We ran r2SCAN ΔSCF on Cl on O's site next to interstitial O in monoclinic ZrO2 (P21/c) (charge +1, on the O site with 3 Zr at 2.05 to 2.16 Å, atom: Zr with 6 O at 2.03 to 2.32 Å and 1 Cl at 2.45 Å, 2.5 Å from the defect) (remark: such values missed their lab check, which had only other elements) and found that its Zr 3d XPS chemical shift relative to the defect-free host is 0.23 eV, its Zr 3d BE shift due to initial-state effects, relative to the perfect lattice is 0.31 eV and its screening contribution to the Zr 3d binding-energy shift with respect to the pristine crystal is -0.08 eV.

We ran PBEsol ΔSCF on r2SCAN geometries on an O vacancy next to a C dopant on an O site in ordered Hf$_{0.5}$Zr$_{0.5}$O$_2$ (Pc) (polar orthorhombic phase, Hf and Zr in alternate (001) planes, charge -2, on the O site with 2 Hf at 2.13 to 2.25 Å and 2 Zr at 2.13 to 2.26 Å and the O site with 2 Hf at 2.12 to 2.24 Å and 2 Zr at 2.15 to 2.26 Å, atom: Zr with 1 C at 2.10 Å and 5 O at 2.12 to 2.27 Å, 2.1 Å from the defect) (remark: such values missed their lab check, which had only other elements) and found that its Zr 3d XPS chemical shift relative to the defect-free host is -2.00 eV.